| Formula | System | Functional | Remark | Result |
|---|---|---|---|---|
| amorphous In-Ga-Zn oxide (In:Ga:Zn = 1:3:6) | Zn atom (bonded to 4 O; 3.80 Å from the defect) at interstitial H (charge +1; as a hydroxyl; nearest metals Zn at 2.2 Å, Zn at 2.4 Å, Zn at 2.4 Å, Ga at 2.6 Å and Zn at 2.8 Å) | HSE06 on r2SCAN geometries | such values missed their lab check; a learned potential made the glass; includes a lasting rearrangement of the glass; the sign means little, as η is near 1 | quadrupole coupling C_Q of ⁶⁷Zn 14.7 MHz |
| amorphous InZnO_x (In/Zn = 1/5) | Zn atom (neighbours O at 1.86, 1.93 and 1.96 Å; nearest metal Zn at 2.85 Å; 3.99 Å from the defect) at interstitial H (charge +1; as a hydroxyl; nearest metals Zn at 2.3 Å, Zn at 2.4 Å, Zn at 2.4 Å, Zn at 2.5 Å and Zn at 2.9 Å) | r²SCAN | such values missed their lab check; a learned potential made the glass; includes a lasting rearrangement of the glass | quadrupole coupling C_Q of ⁶⁷Zn 50.1 MHz; field-gradient asymmetry η 0.40 |
| low-density amorphous structure of InGaZnO4 at 4.75 grams per cubic centimetre | Zn atom (bonded to 4 O; 3.98 Å from the defect) at an O vacancy holding one H (charge +1; as H on metal; the missing O was bonded to 2 In and 1 Ga; nearest metals Ga at 1.8 Å, In at 2.3 Å, In at 2.7 Å, Zn at 3.2 Å and In at 3.5 Å) | r²SCAN | such values missed their lab check; a learned potential made the glass | quadrupole coupling C_Q of ⁶⁷Zn 30.4 MHz; field-gradient asymmetry η 0.44 |
| amorphous oxide with a metal composition of In:Ga:Zn = 2:1:2 | Zn atom (with a share of the trapped electrons; neighbours O at 1.94, 2.00 and 2.04 Å; nearest metal Zn at 2.46 Å; 4.22 Å from the defect) at interstitial H (charge -1; as a hydroxyl; nearest metals Ga at 2.4 Å, Zn at 2.4 Å, Zn at 2.6 Å, Zn at 2.7 Å and Zn at 2.9 Å) | LAK on r2SCAN geometries | such values missed their lab check; a learned potential made the glass; metals trap two of the electrons, and in HSE06 such forms are almost never as stable as charge +1; includes a lasting rearrangement of the glass | quadrupole coupling C_Q of ⁶⁷Zn -15.3 MHz; field-gradient asymmetry η 0.72 |
| amorphous In-Zn oxide (In:Zn = 1:3) | Zn atom (bonded to 4 O at 1.94 to 2.05 Å), defect-free, quenched sample 4 | LAK on r2SCAN geometries | such values missed their lab check; a learned potential made the glass | quadrupole coupling C_Q of ⁶⁷Zn 22.2 MHz |
| amorphous Ga-Zn oxide (Ga:Zn = 1:1) | Zn atom (bonded to 4 O; to 5 O without the defect; 3.27 Å from the defect) at interstitial H (charge +1; as a hydroxyl; nearest metals Ga at 2.4 Å, Ga at 2.6 Å, Zn at 2.6 Å, Zn at 2.6 Å and Zn at 2.6 Å) | HSE06 on r2SCAN geometries | such values missed their lab check; a learned potential made the glass; includes a lasting rearrangement of the glass | quadrupole coupling C_Q of ⁶⁷Zn -22.6 MHz |
| amorphous oxide with a metal composition of In:Ga:Zn = 1:2:1 | Zn atom (with a share of the trapped electrons; neighbours O at 1.95, 1.99 and 2.07 Å; nearest metal In at 2.67 Å; 1.75 Å from the defect) at an O vacancy holding one H (charge -1; as H on metal; the missing O was bonded to 3 Ga; nearest metals In at 1.6 Å, Zn at 1.7 Å, In at 2.6 Å, Ga at 2.7 Å and Zn at 3.9 Å) | HSE06 on r2SCAN geometries | such values missed their lab check; a learned potential made the glass; metals trap two of the electrons, and in HSE06 such forms are almost never as stable as charge +1 | quadrupole coupling C_Q of ⁶⁷Zn 17.3 MHz; field-gradient asymmetry η 0.26 |
| amorphous oxide with a metal composition of In:Ga:Zn = 4:2:3 | Zn atom (bonded to 5 O; 3.11 Å from the defect) at an O vacancy (charge 0; the missing O was bonded to 3 In and 1 Zn; nearest metals In at 1.7 Å, In at 2.1 Å, Zn at 2.4 Å, In at 2.7 Å and Zn at 3.1 Å) | r²SCAN | such values missed their lab check; a learned potential made the glass; it may ionize in a larger cell | quadrupole coupling C_Q of ⁶⁷Zn -13.0 MHz; field-gradient asymmetry η 0.87 |
| amorphous oxide with a metal composition of In:Ga:Zn = 2:1:1 | Zn atom (bonded to 4 O; 2.42 Å from the defect) at interstitial H (charge -1; as H on metal; nearest metals In at 1.8 Å, In at 2.3 Å, Zn at 2.4 Å, Zn at 3.0 Å and Zn at 3.1 Å) | r²SCAN | such values missed their lab check; a learned potential made the glass; usually not the lowest form at this charge | quadrupole coupling C_Q of ⁶⁷Zn 17.5 MHz; field-gradient asymmetry η 0.68 |
| amorphous GaZnO_x (Ga/Zn = 1/2) | Zn atom (bonded to 5 O at 1.94 to 2.45 Å), melt-quench model no. 1, without defects | r2SCAN with semicore states | such values missed their lab check; a learned potential made the glass | quadrupole coupling C_Q of ⁶⁷Zn -13.4 MHz |
| amorphous In-Ga-Zn oxide (In:Ga:Zn = 5:1:6) | Zn atom (bonded to 4 O at 1.92 to 2.10 Å), defect-free, quenched sample 4 | LAK on r2SCAN geometries | such values missed their lab check; a learned potential made the glass | quadrupole coupling C_Q of ⁶⁷Zn 27.0 MHz |
| amorphous Ga-Zn oxide (Ga:Zn = 2:1) | Zn atom (bonded to 5 O at 1.99 to 2.17 Å), defect-free, quenched sample 2 | r²SCAN | such values missed their lab check; a learned potential made the glass; the sign means little, as η is near 1 | quadrupole coupling C_Q of ⁶⁷Zn -15.4 MHz; field-gradient asymmetry η 0.91 |
| amorphous oxide with a metal composition of In:Ga:Zn = 3:1:2 | Zn atom (bonded to 4 O; 3.58 Å from the defect) at an O vacancy (charge +2; the missing O was bonded to 1 In and 2 Zn; nearest metals Zn at 2.2 Å, In at 2.6 Å, Zn at 2.9 Å, Zn at 3.2 Å and In at 3.2 Å) | HSE06 on r2SCAN geometries | such values missed their lab check; a learned potential made the glass | quadrupole coupling C_Q of ⁶⁷Zn 20.3 MHz |
| amorphous oxide with a metal composition of In:Ga:Zn = 2:1:3 | Zn atom (bonded to 4 O at 1.90 to 2.04 Å), melt-quench model no. 2, without defects | r²SCAN | such values missed their lab check; a learned potential made the glass | quadrupole coupling C_Q of ⁶⁷Zn -18.2 MHz; field-gradient asymmetry η 0.63 |
| amorphous InZnO_x (In/Zn = 1/1) | Zn atom (bonded to 4 O at 1.92 to 2.05 Å) (the lower in coupling of 2 such), melt-quench model no. 2, without defects | LAK on r2SCAN geometries | such values missed their lab check; a learned potential made the glass | quadrupole coupling C_Q of ⁶⁷Zn -22.2 MHz |
| amorphous oxide with a metal composition of In:Ga:Zn = 1:1:4 | Zn atom (bonded to 4 O; 3.24 Å from the defect) at an O vacancy holding one H (charge +1; as H on metal; the missing O was bonded to 1 Ga and 2 Zn; nearest metals Ga at 1.7 Å, Zn at 1.9 Å, Zn at 2.9 Å, Ga at 3.4 Å and Zn at 3.4 Å) | LAK on r2SCAN geometries | such values missed their lab check; a learned potential made the glass | quadrupole coupling C_Q of ⁶⁷Zn 15.2 MHz |